{"formula": "amorphous oxide with a metal composition of In:Ga:Zn = 1:3:6", "case": "O atom (bonded to 1 In, 1 Ga and 1 Zn; 3.94 Å from the defect) at interstitial H (charge -1; as H on metal; nearest metals Zn at 1.7 Å, Zn at 1.9 Å, Zn at 2.0 Å, Zn at 3.1 Å and Zn at 3.4 Å)", "xc": "LAK on r2SCAN geometries", "remark": "such values missed their lab check; a learned potential made the glass; usually not the lowest form at this charge; includes a lasting rearrangement of the glass", "¹⁷O quadrupolar coupling constant C_Q [MHz]": 4.24}
{"formula": "H2O2 + GeH(OH)(SiH3)2 reaction yielding H2O + GeH(OOH)(SiH3)2 in water", "case": "non-ionized species at 1 mol·L⁻¹ in pure water, solvent not modeled explicitly", "xc": "PBE0-D3(BJ)/SMD//B3LYP-D4", "remark": "checked against only a few measurements", "change in Gibbs energy on reaction at 25 °C [kJ mol⁻¹]": 6.4}
{"formula": "interstitially incorporated Y in amorphous Mo2C", "case": "starting positions at the largest voids, after relaxation, mean over sites", "xc": "r2SCAN", "remark": "a learned potential made the glass", "Q_B(Y), relaxed site [e]": 1.59, "V_B(Y), relaxed site [Å^3]": 13.1, "Y magnetic moment at the energy minimum [μ_B]": 0, "nearest-neighbour distance from Y at its equilibrium position [Å]": 2.40}
{"formula": "adsorbate-free Mo(110)", "case": "band of the C-H stretch of CH bonded to two C and two Mo (mixed with the antisymmetric C-H stretch of CH3 bonded to C; one mode per cell) at the reacting site after the step Pt(MeCp)Me3 → Pt(MeCp)Me2* + Me*, cell covering 1.1 square nanometres", "xc": "r2SCAN+rVV10", "remark": "not checked against measurements; other bonds also changed, which the equation doesn't show; the product may have lower forms", "IR intensity per cell with the field normal to the surface [km/mol]": 0.0}
{"formula": "amorphous oxide with a metal composition of In:Ga:Zn = 1:4:1", "case": "Ga atom (bonded to 5 O at 1.88 to 2.15 Å), sample 7, generated by quenching, no defect introduced", "xc": "HSE06 on r2SCAN geometries", "remark": "such values missed their lab check; a learned potential made the glass; the sign means little, as η is near 1", "⁷¹Ga QCC (C_Q) [MHz]": -19.7}
{"formula": "elementary step H2O* → OH* + H* on EtCp-covered Ir(211) (1.6 EtCp nm⁻²)", "case": "1.82 nm² of surface per periodic cell", "xc": "optB88-vdW//rev-vdW-DF2", "remark": "the same calculation in rev-vdW-DF2 missed its lab check on clean surfaces' barriers; any barrier to entering the layer is left out", "E_TS relative to the gas-phase reactant [eV]": -0.12}
{"formula": "clean (110)-oriented InP surface", "case": "neutral Cd atom on In's site, cell cross-section 1.47 nm² parallel to the surface", "xc": "HSE06-D3(BJ)//r2SCAN+rVV10", "remark": "r2SCAN+rVV10 missed its lab check; its electronic state is in doubt", "ΔE_seg(L6→L1, the top layer), negative for favourable segregation [eV]": -0.57, "6th-to-2nd-layer segregation energy, negative when segregation is favoured [eV]": -0.04, "E_seg (layer 6 → layer 3), negative if favorable [eV]": -0.06, "ΔE_seg (L6 → L4), <0 favourable [eV]": -0.02}
{"formula": "SiO2(101) (α-cristobalite, 4.9 single silanols/nm²)", "case": "reaction O-SiH2(NEt2)* + H2O → O-SiH(NEt2)(OH)* + H2 (co-reactant's ligand exchange; following O-H* + SiH2(NEt2)2 → O-SiH2(NEt2)* + HNEt2; the grafted Si is bonded to one O of the surface), calculated in a cell of 1.63 square nanometers", "xc": "HSE06-D3(BJ)//r2SCAN+rVV10", "remark": "not checked against measurements", "adsorption energy E_ads of the reactant (negative = exothermic) [eV]": -0.73, "reaction energy from separated reactants to separated products [eV]": -1.00, "final-state energy with the by-product desorbed, referenced to the isolated reactants (best site found) [eV]": -1.13, "ΔE_rxn from separated reactants to products still adsorbed on the surface [eV]": -0.56}
{"formula": "HfZrO4", "sg": "Pc", "case": "Mg on Hf's site next to W on Hf's site, polar orthorhombic phase, Hf and Zr in alternate (001) planes, charge -1, spin 1/2, about C1 symmetry, nucleus: Mg with 6 O at 2.07 to 2.26 Å, part of the defect, 3.64 Å from the atom with the most spin", "xc": "r2SCAN on HSE06 geometries", "remark": "the sign means little, as η is near 1", "e²qQ/h for ²⁵Mg [MHz]": -4.71}
{"formula": "zinc-blende ZnS", "case": "Au_{i} center", "xc": "HSE06", "remark": "a lower state may be missing; a charge may not be stable; this method missed its lab check on levels", "E_ZPL (hole capture, initial charge 0) [eV]": 3.02, "reorganisation energy λ for hole capture by a centre of charge 0 [eV]": 0.79, "mean energy of the phonons coupled to hole capture by a centre of charge 0 [meV]": 25, "classical activation energy for non-radiative capture of a hole by the defect with charge 0 [eV]": 1.60, "peak photon energy emitted if hole capture by the 0 charge state is radiative [eV]": 2.24, "300 K emission peak width (FWHM) for capture of a VBM hole by the 0 charge state [eV]": 0.49}
{"formula": "non-crystalline ZrO2 layer over a non-crystalline SiO2 underlayer", "case": "Zr atom (bonded to 7 O at 1.97 to 2.55 Å; 2.8 Å from the defect's centre; 2.9 Å into the amorphous ZrO2 from the interface) at interstitial H (charge +1; 4.6 Å into the amorphous ZrO2 from the interface) in a stack", "xc": "r2SCAN ΔSCF on HSE06 geometries", "remark": "atoms' shifts narrowly missed their lab check; one small model of the interface", "ΔBE (Zr 3d, same atom, with defect minus without) [eV]": 0.42}
{"formula": "amorphous-phase Ga2O3", "case": "O atom (bonded to 4 Ga; 2.42 Å from the defect) at interstitial H (charge -1; as a hydroxyl; nearest metals Ga at 2.3 Å, Ga at 2.5 Å, Ga at 2.7 Å, Ga at 2.8 Å and Ga at 3.0 Å)", "xc": "HSE06 on r2SCAN geometries", "remark": "such values missed their lab check; a learned potential made the glass; metals trap two of the electrons; includes a lasting rearrangement of the glass", "¹⁷O quadrupolar coupling constant C_Q [MHz]": 1.96}
{"formula": "oxygen-vacancy–chlorine complex near the interface of an amorphous La2O3 film on amorphous SiO2", "case": "1.8 Å into the a-La2O3 from interface 1", "xc": "r2SCAN", "remark": "one site in one model; the defect moves or rebonds away from this site; a lower structure may be missing; includes a wider rearrangement of the stack; not checked against measurements", "passivation reaction energy at the midgap Fermi level of amorphous La2O3, chemical potential set by Cl2 molecules (negative if exothermic) [eV]": -2.57, "energy change on passivation from HCl, evolving 1/2 H2, with the Fermi level at midgap of amorphous La2O3 (exothermic < 0) [eV]": -1.60}
{"formula": "the reaction SiH3Cl* → SiH3* + Cl* on Ni-terminated δ-Ni2Si(100) (axes b < a < c) precovered with 5.7 CO per nm²", "case": "1.05 nm² cell", "xc": "harmonic transition-state theory on r2SCAN+rVV10//rev-vdW-DF2", "remark": "the same calculation in rev-vdW-DF2 missed its lab check on clean surfaces' barriers; the layer rearranges into a higher form than its reference, and a lower one may exist; the barrier may be too high, as the path starts above the reactants' lowest state; no saddle was found on the path", "log10 of the reverse rate coefficient in s⁻¹ per surface site at 300 °C, for unit coverages of the reacting species": 5.2}
{"formula": "4H-silicon carbide", "sg": "P6_3mc, hexagonal", "case": "Ta_{C} center, 4H polytype, C k site, charge state +2, 1 unpaired electron, Ta relaxed off-site", "xc": "PBEsol", "remark": "from a small supercell, whose images affect the defect strongly", "4th shortest Ta···Si contact distance among Si atoms adjacent to Ta or to its initial position [Å]": 2.66, "Ta–Si bond-stretching force constant (4th closest Si atom among the neighbours of Ta and of its original site) [eV/Å²]": 5.2}
{"formula": "Nb segregated at the Σ5 (210)[001] symmetric tilt grain boundary in fcc Cu", "case": "1 solute atom per 0.86 nm²", "xc": "RPBE", "remark": "only its sign in r2SCAN was checked against measurements", "ΔW_sep per solute atom (Rice-Wang), solute at the most stable site of either fracture surface, negative for embrittlement [eV]": 0.05}